low-density amorphous InGaZnO4 (5.53 g/cm³), In atom (bonded to 6 O; to 5 O without the defect; 2.54 Å from the defect) at interstitial H (charge -1; as a hydroxyl; nearest metals In at 2.5 Å, Ga at 2.6 Å, In at 2.8 Å, In at 2.8 Å and Zn at 2.9 Å)
functional: DFT-r2SCAN
remark: not checked against measurements; a learned potential made the glass; it may ionize in a larger cell; metals trap two of the electrons, and in HSE06 such forms are almost never as stable as charge +1; without the cell's charged background, about 0.2 eV higher per unit of positive charge; with the core hole its sign may differ
initial-state In 1s binding-energy shift (relative to its element's mean in the defect-free film): 0.29 eV
initial-state In 1s binding-energy shift (relative to the same atom without the defect): 0.25 eV

substitutional Cl on the Se site in freestanding InSe monolayer
functional: dielectric-dependent range-separated hybrid r²SCAN
most stable charge with Fermi level in mid gap: 1 e
highest stable charge: 1 e
lowest stable charge: -1 e

Si-N bond scission by aqueous HCl in Si(NH2)2F-NHSiH3 (a model cluster for Si3N4), extra explicit H2O: 3, etchant: 1 mol/L, preassociated, mechanism: associative
functional: LC-ωPBE-D3(BJ)/SMD//B3LYP-D4
remark: this method missed its lab check
Gibbs energy of the third intermediate relative to the separated reactants (adduct, 25 °C): -65.3 kJ/mol
Gibbs energy of the fourth transition state relative to the separated reactants (Si-Cl forms, 25 °C): 6.5 kJ/mol
Gibbs energy of the fourth intermediate relative to the separated reactants (adduct, 25 °C): -18.4 kJ/mol
Gibbs energy of the fifth transition state relative to the separated reactants (Si-N breaks, 25 °C): 11.4 kJ/mol
Gibbs energy of the product complex relative to the separated reactants (25 °C): -37.2 kJ/mol

freestanding HfO2 membrane with (-111) faces and 6 cation layers, derived from the monoclinic P21/c polymorph, bare, doped with 1 N for O and 1 F for O per 44 Å² cell, dopants in the outermost cation layer
functional: one-shot HSE06 on r²SCAN+rVV10 orbitals and geometries
remark: not checked against measurements; the k-mesh can miss a band edge
ionisation energy (face near the dopants): 7.15 eV
ionisation energy (far face): 7.60 eV
electron affinity (face near the dopants): 1.77 eV
electron affinity (far face): 2.22 eV
theoretical band gap (counting any surface states): 5.39 eV

*NH3 → *NH2 + *H on Mo(110) predosed with bromine to 6.2 atoms nm⁻², lateral cell area: 1.12 nm²
functional: harmonic transition-state theory on rev-vdW-DF2
remark: this method missed its lab check on clean surfaces' barriers
log10 of the forward rate constant in s⁻¹ (200 °C): 3.6
log10 of the forward rate constant in s⁻¹ (300 °C): 5.2
log10 of the forward rate constant in s⁻¹ (400 °C): 6.3
log10 of the backward rate constant in s⁻¹ (300 °C, per site at unit coverages): -0.4

L12 HfRh3, single-crystalline, (111) top surface, in-plane current with I ⟂ [10-1], specularity parameter p = 0 at all surfaces
functional: r²SCAN + a Boltzmann size-effect model
remark: not checked against measurements; its bulk resistivity comes from a calculation that missed its lab check
square-wire resistivity at 295 K (5 nm wide): 26.7 μΩ cm
square-wire resistivity at 295 K (10 nm wide): 18.9 μΩ cm
square-wire resistivity at 295 K (20 nm wide): 14.9 μΩ cm

amorphous mixed oxide of indium, gallium and zinc in the atomic proportions 2:2:1, Zn atom (bonded to 4 O at 1.93 to 2.11 Å), pristine structure from quench run 6
functional: r²SCAN with semicore states
remark: such values missed their lab check; a learned potential made the glass
quadrupole coupling C_Q of ⁶⁷Zn: 26.4 MHz

gas-phase dissociative ionization e⁻ + c-C6H12 → C6H11⁺ (SMILES [CH]1CCCCC1) + H + 2 e⁻, parent molecule: cyclohexane
functional: ωB97M-V//ωB97X-D3(BJ)
thermochemical threshold energy at 0 K: 11.09 eV

interstitial Sn inside the layer in free-standing monolayer 1T-SnS2
functional: rev-vdW-DF2
remark: a carrier spreads over the cell; the same atoms are lower as another defect; such values missed their lab check
transition level above valence band (+2/+1): 0.42 eV
transition level below conduction band (+2/+1): 1.06 eV
transition level relative to the vacuum level (+2/+1): -6.52 eV
transition level above valence band (+1/0): 0.99 eV
transition level below conduction band (+1/0): 0.49 eV
transition level relative to the vacuum level (+1/0): -5.95 eV

CCCCC* → CCC* + C2* on Rh(111)
functional: harmonic transition-state theory on RPBE//rev-vdW-DF2
log10 of the forward rate constant in s⁻¹ (200 °C): -3.2
log10 of the forward rate constant in s⁻¹ (300 °C): -0.4
log10 of the forward rate constant in s⁻¹ (400 °C): 1.5
log10 of the backward rate constant in s⁻¹ (300 °C, per site at unit coverages): 1.4

fluorine substituting for oxygen in amorphous indium gallium zinc oxide (In:Ga:Zn = 2:1:1), on a fourfold-coordinated O site with Zn (1.99, 2.02 Å) and In (2.15, 2.17 Å) neighbors in the defect-free host
functional: HSE06 (relaxed in HSE06)
remark: a learned potential made the glass; not checked against measurements; one site in one model
reaction energy of filling the O vacancy (negative if favourable) (from ½F2, charge 0 when empty and +1 when filled, Fermi level at the conduction band minimum): -4.65 eV
reaction energy of filling the O vacancy (negative if favourable) (from ½F2, charge +2 when empty and +1 when filled, Fermi level at the conduction band minimum): -5.27 eV

amorphous mixed oxide of indium, gallium and zinc in the atomic proportions 1:1:4, Zn atom (with a share of the trapped electrons; neighbours O at 1.98, 2.00 and 2.02 Å; nearest metal Zn at 2.52 Å; 1.86 Å from the defect) at an O vacancy (charge 0; the missing O was bonded to 4 Zn; nearest metals Zn at 1.5 Å, Zn at 1.8 Å, Zn at 1.9 Å, Zn at 3.2 Å and Zn at 3.3 Å)
functional: DFT-r2SCAN
remark: a learned potential made the glass
gain of s electrons in the atom's sphere (relative to the same atom without the defect): 0.05

amorphous In-Ga-Zn oxide (In:Ga:Zn = 1:2:1), Zn atom (bonded to 5 O at 2.01 to 2.30 Å), defect-free, quenched sample 1
functional: r²SCAN with semicore states
remark: such values missed their lab check; a learned potential made the glass; the sign means little, as η is near 1
quadrupole coupling C_Q of ⁶⁷Zn: -21.0 MHz

amorphous mixed oxide of indium, gallium and zinc in the atomic proportions 1:3:2, Ga atom (neighbours O at 1.81, 1.83 and 1.84 Å; H at 1.68 Å; nearest metal Ga at 2.86 Å; 1.68 Å from the defect) at an O vacancy holding two H (charge +2; as one H on metal and a hydroxyl; the missing O was bonded to 2 Ga and 1 Zn; nearest metals Ga at 1.9 Å, Ga at 2.0 Å, Zn at 2.9 Å, Ga at 3.3 Å and Ga at 3.3 Å)
functional: HSE06 ΔSCF on r²SCAN geometries
remark: not checked against measurements; a learned potential made the glass; without the cell's charged background, about 0.2 eV higher per unit of positive charge
core-level Ga 2p binding-energy shift (relative to its element's mean in the defect-free film): 0.80 eV

amorphous mixed oxide of indium, gallium and zinc in the atomic proportions 4:2:3, In atom (bonded to 4 O and 1 H; to 5 O without the defect; 2.06 Å from the defect) at an O vacancy holding one H (charge +1; as H on metal; the missing O was bonded to 2 In and 1 Zn; nearest metals In at 2.0 Å, Zn at 2.1 Å, In at 2.1 Å, Ga at 3.5 Å and In at 3.5 Å)
functional: DFT-r2SCAN
remark: such values missed their lab check, which had only other elements; a learned potential made the glass
quadrupole coupling C_Q of ¹¹⁵In: 160 MHz
field-gradient asymmetry η: 0.18

isolated Sr⁰–Tc⁰ atom pair, lowest-energy electronic solution found, classical scattering integral over the repulsive part of the pair potential, energy as E_CM
functional: scalar-relativistic LDA
remark: not checked against measurements
momentum-transfer cross section (at 100 eV): 4.61 Å²
momentum-transfer cross section (at 300 eV): 3.01 Å²
momentum-transfer cross section (at 1000 eV): 1.68 Å²
momentum-transfer cross section (at 3000 eV): 0.874 Å²

gaseous GaHEt⁻, singlet, anion of: ethylhydridogallium
functional: ωB97X-D3(BJ)
zero-point energy: 1.838 eV

the gas-phase dissociative electron attachment e⁻ + ZnMeBr → ZnBr + CH3⁻
functional: B2GP-PLYP-D3(BJ)//ωB97X-D3(BJ)
remark: not checked against measurements
thermochemical threshold energy at 0 K: 3.11 eV

gas-phase reaction HN(CH3)2 + Si(OCH3)(OSiH3)3 → CH3OH + Si(OSiH3)3(N(CH3)2), second reactant: a molecular model of a methoxy group; surface modeled: silica
functional: ωB97M-V//ωB97X-D3(BJ)
Eckart tunneling factor at the highest transition state (100 °C): 1
Eckart tunneling factor at the highest transition state (200 °C): 1
Eckart tunneling factor at the highest transition state (300 °C): 1
Eckart tunneling factor at the highest transition state (400 °C): 1

polar dissociation of an isolated SiH3(NSi2H6) molecule to SiH2(NSi2H6)⁺ and H⁻ by electron impact
functional: B2GP-PLYP-D3(BJ)//ωB97X-D3(BJ)
remark: not checked against measurements
thermochemical threshold energy at 0 K: 9.80 eV

amorphous mixed oxide of indium, gallium and zinc in the atomic proportions 4:1:1, O atom (bonded to 2 In, 1 Ga and 1 Zn; 3.04 Å from the defect) at an O vacancy holding one H (charge -1; as H on metal; the missing O was bonded to 2 In, 1 Ga and 1 Zn; nearest metals Zn at 1.8 Å, In at 1.8 Å, Zn at 2.5 Å, In at 2.7 Å and In at 3.5 Å)
functional: DFT-r2SCAN
remark: not checked against measurements; a learned potential made the glass; it may ionize in a larger cell; metals trap two of the electrons, and in HSE06 such forms are almost never as stable as charge +1; without the cell's charged background, about 0.2 eV higher per unit of positive charge; with the core hole its sign may differ
initial-state O 1s binding-energy shift (relative to its element's mean in the defect-free film): 0.49 eV
initial-state O 1s binding-energy shift (relative to the same atom without the defect): 0.22 eV

wurtzite Al0.75Sc0.25N alloyed with Ga at 16.7% of the cation sites, σ = 0, monodomain, single SQS configuration, Al28Sc12Ga8N48
functional: DFT (LDA)
remark: not checked against measurements
elastic constant C11: 321 GPa
elastic constant C12: 153 GPa
elastic constant C13: 133 GPa
elastic constant C33: 247 GPa
elastic constant C44: 96 GPa

aqueous reaction Si(OH)3(CH=CH2) + HF → CH2(=CH2) + SiF(OH)3, 1 molar in pure water, molecules treated as undissociated, explicit solvent omitted
functional: r²SCAN-D4/SMD//B3LYP-D4
remark: checked against only a few measurements; the continuum hydrates HF too weakly
Gibbs energy of reaction at 25 °C: -142.1 kJ/mol

fluorite-type PtAl2 (Fm-3m, cubic)
functional: r²SCAN+rVV10//rev-vdW-DF2
remark: not checked against measurements
harmonic free energy of formation at 200 °C: -0.914 eV/atom
harmonic free energy of formation at 300 °C: -0.910 eV/atom
harmonic free energy of formation at 400 °C: -0.906 eV/atom

SiF4 on the 2×1 Si(100) surface, each dimer half OH- and half H-terminated, with the OH ends all on one side of the row, molecularly adsorbed at 0.85 per nm²
functional: ωB97M-V//r²SCAN+rVV10
remark: not checked against measurements
adsorption energy (negative if bound): -0.44 eV

interstitial H in amorphous In-Ga-Zn oxide (In:Ga:Zn = 5:1:3), mean over sites
functional: DFT-r2SCAN
remark: a learned potential made the glass; not checked against measurements; leaves out levels buried in the valence band, so may be too shallow; some of its traps are shallow in r2SCAN, and may ionise in a larger cell
filled Kohn-Sham defect level relative to the conduction band minimum (charge -1, as a hydroxyl beside two trapped electrons): -0.05 eV

near-interface oxygen vacancy in a-Al2O3/a-InGa3Zn2O8, 0.8 Å into the a-InGa3Zn2O8 from interface 2
functional: DFT-HSE06
remark: one site in one model; shallow levels aren't counted; a lower structure may be missing
stable charge across the gap of amorphous InGa3Zn2O8: 2 e

bare (100) face of TiN, reaction RuO4 → RuO3* + O* at a full inhibitor layer of 1,3-dimethylimidazol-2-ylidene (bound by IMe → C5H7N2* + ½ H2; 3.4 per nm²), less one molecule per cell,, 1.78 nm² supercell, gas pressure 10 Pa
functional: transition-state theory on r²SCAN+rVV10
remark: not checked against measurements; from a constrained structure, not a true saddle; its electronic state is in doubt; other bonds change too; with estimated vibrations
log10 of the net rate per site in s⁻¹, ignoring competing reactions (150 °C): 4.3
log10 of the net rate per site in s⁻¹, ignoring competing reactions (250 °C): 4.3
log10 of the net rate per site in s⁻¹, ignoring competing reactions (350 °C): 4.2

SiO2 on Si0.75Ge0.25(001) strained to Si, Si dangling bond (backed by two Si and one Ge, a model of the Pb1 centre) near the interface, 1.0 Å into the Si0.75Ge0.25 from interface 1, total charge +1, reaction: Si-H → bare Si + H in a nearby bond
functional: DFT-r2SCAN
remark: one path at one site in one model; the same calculation in HSE06 missed its lab check
reverse barrier: 0.57 eV

the 180° domain wall on (10-10) in wurtzite Zn0.667Mg0.333O, the zigzag inversion boundary IDB*, one random arrangement of 216 sites
functional: PBEsol on r²SCAN+rVV10 geometries
remark: not checked against measurements
wall energy: 153 mJ/m²
mean barrier for the wall to move one step, held flat: 208 mJ/m²

gas-phase reaction MoOCl4 → MoOCl3 + Cl
functional: PBE0-D3(BJ)
reaction enthalpy at 298 K: 201.5 kJ/mol
reaction entropy at 298 K and 1 bar: 160 J/(mol K)

ZrTe (P-6m2, hexagonal), after r2SCAN structural relaxation
functional: r²SCAN + SOC + Boltzmann transport with a constant mean free path
remark: the same calculation in r2SCAN missed its lab check; its Fermi surface is small, so slight doping could change this greatly
apparent carrier density from the size of the mean Hall coefficient at 295 K: 0.0489 ×10²² cm⁻³
Hall mobility at 295 K per nm of mean free path: 7.21 cm²/(V s)